Computed values

Crystal, System, Theory, Remark, E_ads per NH3 on the clean slab (negative if exothermic) [eV]
a free-standing (110) film of 6 cation layers cut from tetragonal (P42/nmc) ZrO2, "indexed on a 3.6 × 3.6 × 5.2 Å cell, with 1 NH3 taken up on each face per 26 Å² cell", PBEsol on r²SCAN+rVV10 geometries, not checked against measurements; the bare film is only metastable; it may have no barrier to the lower form; only metastable, -1.107